Calculated properties

A vacancy of Ge next to a vacancy of Si in zinc-blende SiGe (F-43m) (an ordered alloy, charge +1, spin 1/2, about Cs symmetry) was studied in PBEsol on HSE06 geometries, where its net spin magnetization summed over all Ge sites equals 0.44 electrons and its net spin magnetization summed over all Si sites equals 0.56 electrons.
Within DD-PBE0 on HSE06 geometries, the V_Ge–V_O pair in rutile germanium(IV) oxide (P4₂/mnm) (net charge -1, electron spin 1/2, roughly Cs local symmetry) is found to have a net spin magnetization summed over all Ge sites of -0.02 electrons and a net spin magnetization summed over all O sites of 1.02 electrons.
Within PBEsol on HSE06 geometries, Ge on Si's site next to Zn on Si's site in diamond cubic Si (Fd-3m) (charge 0, spin 1, about Cs symmetry) (remark: the ground state is unsure) is found to have a net spin magnetization summed over all Ge sites of 0.18 electrons, a net spin magnetization summed over all Si sites of 1.65 electrons and a net spin magnetization summed over all Zn sites of 0.17 electrons.